Computed values

gaseous OsO3, name: osmium trioxide
functional: r²SCAN-D4//ωB97X-D3(BJ)
VIE: 11.23 eV

amorphous SiO2 with 4.1 OH per 100 Å² of surface, bis(acetylacetonato)dicarbonylruthenium adsorbed on a full inhibitor layer of (dimethylamino)trimethylsilane (bound by SiMe3(NMe2) + H* → SiC3H9* + C2H7N; 2.8 per nm²), 1.45 nm² of surface per supercell
functional: optB88-vdW//r²SCAN+rVV10
remark: not checked against measurements; one patch of a glass that a learned potential made; the slab has a lower form
adsorption energy of the intact molecule, negative when bound: -1.16 eV

a shorted capacitor of wurtzite Al0.75Y0.25N (0001) between N-ended NbN(111) electrodes, 8 cation planes thick, ordered alloy with zigzag chains of the rarer cation, rock-salt NbN strained to fit the film, abrupt single-domain model, at the interface that the polarization points toward
functional: r²SCAN+rVV10
remark: not checked against measurements; the electrode is strained by up to 7.4%; an electrode reconstructed
number of contacts from film Al to electrode N, normalized by interface area: 8.1 per nm²
shortest contact distance between film Al and electrode N atoms: 1.91 angstrom
⟨d⟩ of Al(film)–N(electrode) contacts: 1.93 angstrom
number of contacts from film Y to electrode N, normalized by interface area: 2.7 per nm²
shortest contact distance between film Y and electrode N atoms: 2.26 angstrom
⟨d⟩ of Y(film)–N(electrode) contacts: 2.26 angstrom

single gas-phase pair of neutral Kr atoms, lowest electronic state found, classical scattering, repulsive part of the potential, vs. center-of-mass energy
functional: scalar-relativistic r²SCAN
remark: this method missed its lab check on noble gases' repulsion below 80 eV
transport cross section at 100 eV: 5.17 Å²
transport cross section at 300 eV: 2.96 Å²
transport cross section at 1000 eV: 1.51 Å²
transport cross section at 3000 eV: 0.789 Å²

m-hafnium(IV) oxide, titanium interstitial (Ti_i), charge -1, spin 1/2, about C1 symmetry, nucleus: Hf with 7 O at 2.03 to 2.27 Å, 5.09 Å from the atom with the most spin
functional: HSE06
remark: hardly checked against measurements for such a metal; the orbital term is left out, and may be large; the isotropic part lacks core polarization
isotropic hyperfine coupling constant of ¹⁷⁷Hf: 8.45 MHz
¹⁷⁷Hf dipolar HFC A_dip (A∥ = A_iso + 2A_dip): -0.23 MHz

gaseous GaMeBr, name: bromo(methyl)gallium
functional: binary-encounter-Bethe (BEB) theory on Hartree-Fock orbitals with an ωB97M-V threshold
remark: not checked against measurements
σ_ion (total, electron impact, 8 eV): 0.00284 Å²
σ_ion (total, electron impact, 10 eV): 0.279 Å²
σ_ion (total, electron impact, 12 eV): 0.857 Å²
σ_ion (total, electron impact, 15 eV): 2.31 Å²
σ_ion (total, electron impact, 20 eV): 4.83 Å²
σ_ion (total, electron impact, 30 eV): 7.83 Å²

β-Si3N4 (P63/m), Nb on Si's site, net spin 0 μB at charge +1 and 1 μB at charge 0
functional: HISS
remark: such values missed their lab check
emission bandwidth at 0 K for electron capture by a center of charge +1: 0.57 eV
0 K emission peak width (FWHM) for capture of a VBM hole by the 0 charge state: 0.57 eV

dissociative electron attachment to gas-phase GaF2Br yielding F⁻ and GaFBr
functional: ωB97M-V//ωB97X-D3(BJ)
remark: not checked against measurements
thermochemical threshold at 0 K: 1.74 eV

dissociative ionization of gaseous WO(OH)2 to WO(OH)⁺ + OH + 2e⁻ by electron impact
functional: PBE0-D3(BJ)//ωB97X-D3(BJ)
remark: not checked against measurements
thermochemical threshold at 0 K: 13.18 eV

cleavage of oxygen from surface-bound WO2Cl, with WOCl and O both staying adsorbed, on tetragonal WSi2(112) terminated by silicon
functional: optB88-vdW//rev-vdW-DF2
remark: the same calculation in rev-vdW-DF2 missed its lab check; the saddle has no imaginary mode on a rigid slab
activation energy from the adsorbed reactant: 1.10 eV

4H-carborundum, missing silicon atom (v_Si), hexagonal Si site, spin moment 2 μB in charge state 0 and 3 μB in charge state -1, metastable in charge state 0
functional: r2SCAN
remark: may be a broken-symmetry spin state; this method missed its lab check
acceptor ionization energy (1−/0): 0.85 eV
(1−/0) acceptor level below the conduction band: 1.76 eV

Cu (Fm-3m)
functional: r2SCAN
remark: not checked against measurements
ballistic conductance per cross-sectional area of the bulk crystal for [1-10] transport at 300 K: 1.17 ×10¹⁵ S/m²

a free-standing (101) film of 8 cation layers cut from tetragonal (P42/nmc) ZrO2, indexed on a 3.6 × 3.6 × 5.2 Å cell, with 4 H2O taken up on each face per 45 Å² cell
functional: PBEsol on r²SCAN+rVV10 geometries
remark: not checked against measurements
total energy referenced to the bulk monoclinic (P21/c) crystal and isolated H2O molecules at T = 0 K: 19.3 meV per cation
energy of the parent bulk crystal relative to the bulk monoclinic (P21/c) phase: 78.7 meV per cation

amorphous indium gallium zinc oxide with an atomic ratio of In:Ga:Zn = 2:1:1, O atom (bonded to 2 In and 1 Ga; 3.79 Å from the defect) at an O vacancy holding one H (charge +1; as H on metal; the missing O was bonded to 4 In; nearest metals In at 2.0 Å, In at 2.3 Å, In at 2.5 Å, In at 2.7 Å and In at 3.6 Å)
functional: r2SCAN
remark: not checked against measurements; a learned potential made the glass; without the cell's charged background, about 0.2 eV higher per unit of positive charge; with the core hole its sign may differ
O 1s XPS binding energy shift (initial-state approximation) referenced to the mean of all O sites in the defect-free film: -0.02 eV
initial-state O 1s core-level binding energy shift relative to the same atom in the defect-free structure: 0.29 eV

wurtzite gallium mononitride, fluorine-phosphorus pair (F_i–P_N), charge +3, atom: Ga with 2 N at 1.83 to 1.85 Å and 1 P at 2.15 Å, 2.2 Å from the defect
functional: r²SCAN ΔSCF
remark: such values missed their lab check, which had only other elements
Ga 2p BE shift vs. pristine crystal: 1.70 eV
initial-state Ga 2p binding-energy shift with respect to the pristine crystal: 2.10 eV
final-state contribution to the Ga 2p core-level shift relative to the perfect crystal: -0.40 eV

gas-phase dissociative ionization e⁻ + SiH(OMe) → SiH + OCH3⁺ (rearranged) + 2 e⁻
functional: PBE0-D3(BJ)//ωB97X-D3(BJ)
remark: not checked against measurements
thermochemical threshold at 0 K: 11.78 eV